Simulation summary

pre-reaction complex of the gas-phase ligand exchange RuCl4 + SiH(CH3)3 → RuHCl3 + SiCl(CH3)3, spin-zero state by PW6B95-D3(BJ)//ωB97X-D3(BJ) (remark: not checked against measurements; a ground state's spin is unsure) → enthalpy minus the summed enthalpies of the isolated reactants, all at 298 K -47.5 kJ mol⁻¹
reactant adduct in the vapor-phase ligand-exchange step YCl$_3$ + SiH$_2$I$_2$ → YCl$_2$I + SiH$_2$ClI, singlet by ωB97M-V//ωB97X-D3(BJ) (remark: not checked against measurements) → enthalpy minus the summed enthalpies of the isolated reactants, all at 298 K -66.9 kJ mol⁻¹
the reactant complex of the gas-phase ligand exchange RuOF4 + SiH2Cl2 → RuOClF3 + SiH2ClF, singlet by r2SCAN-D4//ωB97X-D3(BJ) (remark: not checked against measurements) → enthalpy minus the summed enthalpies of the isolated reactants, all at 298 K -11.2 kJ mol⁻¹
product complex of the gas-phase ligand exchange Cu(acac)2 + Al(C2H5)3 → Cu(C2H5)(acac) + Al(C2H5)2(acac), doublet; acac: acetylacetonate by PW6B95-D3(BJ)//ωB97X-D3(BJ) (remark: not checked against measurements) → enthalpy minus the summed enthalpies of the isolated reactants, all at 298 K -153.0 kJ mol⁻¹
reactant complex of the gas-phase ligand exchange Rh(Me-amd)(CO)2 + Al(CH3)3 → Rh(CH3)(CO)2 + Al(Me-amd)(CH3)2, singlet; Me-amd: N,N'-dimethylacetamidinate by PW6B95-D3(BJ)//ωB97X-D3(BJ) (remark: not checked against measurements) → enthalpy minus the summed enthalpies of the isolated reactants, all at 298 K -98.0 kJ mol⁻¹
ligand-transfer intermediate in the gas-phase reaction WH$_3$(O)Cl + BH$_3$ → WH$_4$(O) + BH$_2$Cl, singlet, with both the old and the new bonds by r2SCAN-D4//ωB97X-D3(BJ) (remark: not checked against measurements) → enthalpy minus the summed enthalpies of the isolated reactants, all at 298 K -104.3 kJ mol⁻¹
reactant adduct in the vapor-phase ligand-exchange step RuHCl(CO)$_3$ + AlH$_3$ → RuH$_2$(CO)$_3$ + AlH$_2$Cl, singlet by PW6B95-D3(BJ)//ωB97X-D3(BJ) (remark: not checked against measurements) → enthalpy minus the summed enthalpies of the isolated reactants, all at 298 K -144.4 kJ mol⁻¹
pre-reaction complex of the gas-phase protolysis MoO(OH)$_3$Cl + H$_2$O → MoO(OH)$_4$ + HCl, singlet by r2SCAN-D4//ωB97X-D3(BJ) (remark: not checked against measurements) → enthalpy minus the summed enthalpies of the isolated reactants, all at 298 K -48.8 kJ mol⁻¹
product complex of the gas-phase protonolysis Al(N(CH$_3$)$_2$)3 + N$_2$H$_4$ → Al(N(CH$_3$)$_2$)2(NH$_2$NH) + HN(CH$_3$)$_2$, singlet by r2SCAN-D4//ωB97X-D3(BJ) (remark: not checked against measurements) → enthalpy minus the summed enthalpies of the isolated reactants, all at 298 K -116.1 kJ mol⁻¹
reactant adduct in the vapor-phase ligand-exchange step SnH$_3$Cl + AlH$_3$ → SnH$_4$ + AlH$_2$Cl, singlet by r2SCAN-D4//ωB97X-D3(BJ) (remark: not checked against measurements) → enthalpy minus the summed enthalpies of the isolated reactants, all at 298 K -54.0 kJ mol⁻¹
product complex of the gas-phase reaction MoO2Br2 + Si(OH)3(Si(OH)3) → MoO2(Si(OH)3)Br + SiBr(OH)3, singlet; second reactant: a molecular model of an oxygen vacancy, which is an Si-Si bond; surface modeled: silica by PW6B95-D3(BJ)//ωB97X-D3(BJ) (remark: not checked against measurements) → enthalpy minus the summed enthalpies of the isolated reactants, all at 298 K -74.2 kJ mol⁻¹
product complex of the gas-phase protolysis Ni(CH2CHCH2)Cp + PH3 → Ni(PH2)Cp + CH3CHCH2, singlet by ωB97M-V//ωB97X-D3(BJ) (remark: not checked against measurements) → enthalpy minus the summed enthalpies of the isolated reactants, all at 298 K -46.7 kJ mol⁻¹
reactant complex of the gas-phase protolysis MoO$_2$F$_2$ + HN(CH$_3$)$_2$ → MoO$_2$(N(CH$_3$)$_2$)F + HF, singlet by PW6B95-D3(BJ)//ωB97X-D3(BJ) (remark: not checked against measurements) → enthalpy minus the summed enthalpies of the isolated reactants, all at 298 K -106.3 kJ mol⁻¹
pre-reaction complex of the gas-phase protolysis Zn(C$_2$H$_5$)(NH$_2$) + NH$_3$ → Zn(NH$_2$)$_2$ + C$_2$H$_6$, singlet by PBE0-D3(BJ)//ωB97X-D3(BJ) (remark: not checked against measurements) → enthalpy minus the summed enthalpies of the isolated reactants, all at 298 K -42.3 kJ mol⁻¹
reactant complex of the gas-phase abstraction Rh(EtCp)(CO)2 + Cl → Rh(cyclo[C(CHCH3)CHCHCHCH])(CO)2 + HCl, doublet by PBE0-D3(BJ)//ωB97X-D3(BJ) (remark: not checked against measurements) → enthalpy minus the summed enthalpies of the isolated reactants, all at 298 K -148.7 kJ mol⁻¹
pre-reaction complex of the gas-phase protolysis Zr(OH)$_2$F$_2$ + H$_2$O → Zr(OH)$_3$F + HF, singlet by r2SCAN-D4//ωB97X-D3(BJ) (remark: not checked against measurements) → enthalpy minus the summed enthalpies of the isolated reactants, all at 298 K -59.8 kJ mol⁻¹
pre-reaction complex of the gas-phase ligand exchange RuF5 + SiH(CH3)3 → RuHF4 + SiF(CH3)3, quartet PES by ωB97M-V//ωB97X-D3(BJ) (remark: not checked against measurements) → enthalpy minus the summed enthalpies of the isolated reactants, all at 298 K -121.0 kJ mol⁻¹
product complex for the gas-phase ligand-exchange reaction RuF5 + Al(C2H5)3 → Ru(C2H5)F4 + Al(C2H5)2F, quartet PES by r2SCAN-D4//ωB97X-D3(BJ) (ωB97X-V for some structures) (remark: not checked against measurements) → enthalpy minus the summed enthalpies of the isolated reactants, all at 298 K -470.3 kJ mol⁻¹
product complex of the gas-phase ligand exchange Ti(N(CH3)2)2Cl2 + Si2H6 → TiH(N(CH3)2)Cl2 + CH3N(CH3)SiH2SiH3, singlet by r2SCAN-D4//ωB97X-D3(BJ) (remark: not checked against measurements) → enthalpy minus the summed enthalpies of the isolated reactants, all at 298 K 41.7 kJ mol⁻¹
pre-reaction complex of the gas-phase protolysis Al(CH$_3$)$_3$ + CH$_3$CH$_2$OH → Al(CH$_3$CH$_2$O)(CH$_3$)$_2$ + CH$_4$, singlet by r2SCAN-D4//ωB97X-D3(BJ) (remark: not checked against measurements) → enthalpy minus the summed enthalpies of the isolated reactants, all at 298 K -84.5 kJ mol⁻¹
post-reactive complex in the gas-phase reaction of MoCl$_4$F with HF to give MoCl$_3$F$_2$ and HCl, doublet by r2SCAN-D4//ωB97X-D3(BJ) (remark: not checked against measurements) → enthalpy minus the summed enthalpies of the isolated reactants, all at 298 K -40.2 kJ mol⁻¹
reactant complex of the gas-phase insertion TaH3Cp2 + SiCl2 → TaH2(SiHCl2)Cp2, singlet by PBE0-D3(BJ)//ωB97X-D3(BJ) (remark: not checked against measurements) → enthalpy minus the summed enthalpies of the isolated reactants, all at 298 K -94.4 kJ mol⁻¹
reactant complex of the gas-phase abstraction Mo(PhEt)2 + CH3 → Mo(cyclo[C(CH2CH2)CHCHCHCHCH])(PhEt) + CH4, doublet; PhEt: ethylbenzene by PW6B95-D3(BJ)//ωB97X-D3(BJ) (remark: not checked against measurements) → enthalpy minus the summed enthalpies of the isolated reactants, all at 298 K -6.3 kJ mol⁻¹
pre-reaction complex of the gas-phase protolysis W(OH)F5 + H2O → W(OH)2F4 + HF, spin-zero state by PBE0-D3(BJ)//ωB97X-D3(BJ) (remark: not checked against measurements) → enthalpy minus the summed enthalpies of the isolated reactants, all at 298 K -47.5 kJ mol⁻¹
intermediate of the gas-phase silylation Rh(MeCp)(chd) + SiH4 → Rh(SiH3)(chd) + MeCpH, singlet, whose only reacting bonds are the old Rh-C and the new Rh-Si, off the path; MeCpH: 1-methylcyclopentadiene, chd: 1,3-cyclohexadiene by PW6B95-D3(BJ)//ωB97X-D3(BJ) (remark: not checked against measurements) → enthalpy minus the summed enthalpies of the isolated reactants, all at 298 K -9.1 kJ mol⁻¹
encounter complex of the gas-phase protolysis Zr(N(CH$_3$)$_2$)4 + HCOOH → Zr(N(CH$_3$)$_2$)3(HCOO) + HN(CH$_3$)$_2$, singlet by ωB97M-V//ωB97X-D3(BJ) (remark: not checked against measurements) → enthalpy minus the summed enthalpies of the isolated reactants, all at 298 K -46.1 kJ mol⁻¹
reactant adduct in the vapor-phase ligand-exchange step ZrH$_2$Cl$_2$ + SiH$_4$ → ZrH$_3$Cl + SiH$_3$Cl, singlet by ωB97M-V//ωB97X-D3(BJ) (remark: not checked against measurements) → enthalpy minus the summed enthalpies of the isolated reactants, all at 298 K -37.1 kJ mol⁻¹
product complex (PC) for the ligand exchange GaF$_3$(g) + In(CH$_3$)$_3$(g) → Ga(CH$_3$)F$_2$(g) + In(CH$_3$)$_2$F(g), singlet by r2SCAN-D4//ωB97X-D3(BJ) (remark: not checked against measurements) → enthalpy minus the summed enthalpies of the isolated reactants, all at 298 K -268.3 kJ mol⁻¹
intermediate in the gas-phase protonolysis reaction RuCl2(CO)3 + N2H4 → Ru(NH2NH)Cl(CO)3 + HCl, singlet electronic state, H still bonded to N and Ru newly bonded to N, no other reacting bonds present by PBE0-D3(BJ)//ωB97X-D3(BJ) (remark: not checked against measurements) → enthalpy minus the summed enthalpies of the isolated reactants, all at 298 K -109.6 kJ mol⁻¹
pre-reaction complex of the gas-phase protolysis Nb(OH)Cl4 + H2O → Nb(OH)2Cl3 + HCl, spin-zero state by PBE0-D3(BJ)//ωB97X-D3(BJ) (remark: not checked against measurements) → enthalpy minus the summed enthalpies of the isolated reactants, all at 298 K -63.0 kJ mol⁻¹
product complex (PC) of the gas-phase ligand-exchange reaction MoCl$_5$ + Al(N(CH$_3$)$_2$)3 ⟶ Mo(N(CH$_3$)$_2$)Cl$_4$ + Al(N(CH$_3$)$_2$)2Cl, doublet by PW6B95-D3(BJ)//ωB97X-D3(BJ) (remark: not checked against measurements) → enthalpy minus the summed enthalpies of the isolated reactants, all at 298 K -234.5 kJ mol⁻¹
pre-reaction complex of the gas-phase protolysis GaClF$_2$ + HCl → GaCl$_2$F + HF, singlet by PW6B95-D3(BJ)//ωB97X-D3(BJ) (remark: not checked against measurements) → enthalpy minus the summed enthalpies of the isolated reactants, all at 298 K -37.4 kJ mol⁻¹